Simulation summary

BaH2 [P42/mnm] by DFT (PBEsol) → formation energy -0.3 eV/atom [observed: BaH2 (α, PbCl2 type, Pnma): formation enthalpy -172 kJ/mol, or -0.594 eV/atom (298 K)]
ZrW3Si2Ge2 [Pmm2], on the lattice of ZrTi3Si2Ge2 by DFT (PBEsol) → density of states N(E) averaged over approximately EF ± 0.2 eV 0.709 states/eV per atom
monoclinic ordered Ga0.25Al0.75As [Cm], +1.5% shear strain between [001] and [010] by HSE06@PBE → calculated band gap 1.7 eV [observed: unstrained Ga0.25Al0.75As (alloy, F-43m): band gap 2.0 eV (300 K, indirect, Schottky barrier photoresponse)]
Fe3HgC [Pm-3m] by PET-OMat-S (machine-learned potential) → lowest zone-center optical phonon frequency (negative if imaginary) 126.9 cm^-1
cubic CuSrH3 [Pm-3m] by DFT (PBEsol) → lowest zone-center optical phonon frequency (negative if imaginary) 115.8 cm^-1
SrAuAs [P63/mmc] by PET-OMat-S (machine-learned potential) → V/N 26 Å3/atom
monoclinic Ga5AlN6 [Pm] by PET-OMat-S (machine-learned potential) → lowest zone-center optical phonon frequency (negative if imaginary) 122.5 cm^-1
hexagonal LuCuSn [P63mc] by MS2 → calculated band gap 0.0 eV
tetragonal CuGeO2 [P4/nmm] by DFT-LDA → formation energy -0.9 eV/atom
orthorhombic TiZr2O6 [Immm], at 6 GPa by rigid-ion Morse (force field) → V/N 10 Å3/atom
ZrS2, sheet, +2% biaxial strain in its plane by r2SCAN meta-GGA → total energy per atom referenced to zero strain 8.715 meV/atom, mean in-plane 2D stress (positive = tensile) 1.806 N/m
beta-GaSe [P63/mmc], +2% biaxial strain in the (0001) plane by HSE06@PBE → calculated band gap 1.1 eV [observed: unstrained GaSe (hexagonal, P63/mmc): band gap 2.04 eV]
trigonal ordered In0.5Al0.5N [P3m1] by HSE06@PBE → calculated smallest direct gap 2.155 eV [observed: In0.5Al0.5N (alloy, wurtzite, P63mc): optical gap 2.56 eV (film, sputtered on sapphire, degenerate n-type 10^20-10^21 cm-3, Burstein-Moss shifted)]
Zn4GeSi3As8 [P-4] by HSE06@PBE → calculated smallest direct gap 1.651 eV
rhombohedral ScInO3 [R32] by PBE0 → calculated band gap 5.2 eV
TiMo4Cr3N8 [P3m1], at 2 GPa by r2SCAN meta-GGA → cell length a 2.801 Å, lattice parameter c 21.74 Å, calculated density 7.865 g/cm³, mean nearest-neighbour (NN) spacing 2.089 Å, d_min(N–first shell) 2.025 Å, longest N–X distance (X = first-shell neighbor) 2.207 Å
hexagonal Ge2Bi2Te5 by GLLB-SC → calculated band gap 1.2 eV
Li7TaO6 [R3], on the lattice of Li7BiO6 by DFT (PBE) → calculated smallest direct gap 4.604 eV
rhombohedral CuScTe2 [R-3m] by PET-OMAD-S (machine-learned potential) → bulk modulus K 65 GPa
tetragonal MnCoPd3Ni3 [P-4m2], +0.5% biaxial strain in the (001) plane by DFT (PBE) → density of states N(E) averaged over approximately EF ± 0.2 eV 1.027 states/eV per atom, spin polarization near the Fermi level -71.53 %, largest atomic spin magnetic moment 3.633 Bohr magnetons
ZrN [P63/mmc] by DFT (PBEsol) → c33 550.0 GPa, c44 86.59 GPa, Voigt-Reuss-Hill Poisson ratio ν_VRH 0.278, longitudinal acoustic velocity (polycrystalline average) 7.634 km s⁻¹, isotropic aggregate VS 4.234 km s⁻¹, elastic Debye temperature θD 608.6 K [observed: ZrN (B1, Fm-3m): Debye temperature 515 K (calorimetric, computed per mole of metal atoms only, low-temperature specific heat); ZrN (Fm-3m): Poisson's ratio 0.25]
tetragonal Th2BiO2I [P4mm] by r2SCAN meta-GGA (remark: doubtful: it relaxed to a cell whose proportions differ from the given one's by over 8%) → GH 25.23 GPa, VRH Young's modulus 57.48 GPa, c11 132.3 GPa, c12 16.17 GPa, c13 9.76 GPa
NaBi [P4/mmm], at 1.5 GPa by DFT (PBEsol) → density of states N(E) averaged over approximately EF ± 0.2 eV 0.343 states/eV per atom, mean carrier speed at the Fermi energy 11.07 10⁵ m/s
Hf2NbN3 [P-3m1], +4.5% uniaxial strain along [0001], other dimensions held by DFT (PBEsol) → calculated band gap 0.0 eV